Simulation summary

PET-OMAD-S (machine-learned potential) gives tetragonal Zn<sub>4</sub>HgTe<sub>4</sub>S (space group No. 82) a C<sub>44</sub> of 29.57 GPa, a Γ-point frequency of the computational cell's topmost phonon branch of 280.2 1/cm, an energy relative to the composition-weighted average of HgZn<sub>4</sub>S<sub>5</sub> and HgZn<sub>4</sub>Te<sub>5</sub> in their I-4 forms of 13.03 meV per atom, a Poisson's ratio (Hill) of 0.315, an isotropic aggregate V<sub>P</sub> of 3.572 km/s and an aggregate shear-wave velocity V<sub>S</sub> of 1.856 km/s.